Simulation summary

1. 4H-silicon carbide, antisite C on the Si sublattice adjacent to an interstitial H atom, 4H polytype, charge 0, spin 1/2, on the hexagonal site of Si, about Cs symmetry, nucleus: Si with 4 C at 1.88 to 2.00 Å, 3.19 Å from the atom with the most spin: HSE06 net spin on the atom (in its Voronoi cell) 0.037 electrons, net s spin on the atom (in its PAW sphere) 0.009 electrons, net p spin on the atom (in its PAW sphere) 0.018 electrons, net d spin on the atom (in its PAW sphere) 0.001 electrons
2. silicon, substitutional Nb atom, charge 0, spin 1/2, about D2d symmetry, nucleus: Si with 4 Si at 2.35 to 2.36 Å, 3.84 Å from the atom with the most spin, mean of 4 alike: HSE06 net spin on the atom (in its Voronoi cell) -0.001 electrons, net p spin on the atom (in its PAW sphere) -0.001 electrons
3. α-quartz silica (space group P3₂21, #154), Hf dopant on a Si site adjacent to a native O interstitial, charge -1, spin 1/2, about C1 symmetry, nucleus: Hf with 5 O at 1.94 to 2.05 Å, part of the defect, 2.04 Å from the atom with the most spin: HSE06 net spin on the atom (in its Voronoi cell) -0.019 electrons, net s spin on the atom (in its PAW sphere) -0.001 electrons, net p spin on the atom (in its PAW sphere) -0.001 electrons, net d spin on the atom (in its PAW sphere) -0.018 electrons
4. baddeleyite-type hafnium oxide, Cr dopant on a Hf site, charge -2, spin 2, about C1 symmetry, nucleus: Cr with 4 O at 1.98 to 2.13 Å, part of the defect and with the most spin: HSE06 net spin on the atom (in its Voronoi cell) 3.712 electrons, net s spin on the atom (in its PAW sphere) 0.053 electrons, net p spin on the atom (in its PAW sphere) 0.027 electrons, net d spin on the atom (in its PAW sphere) 3.578 electrons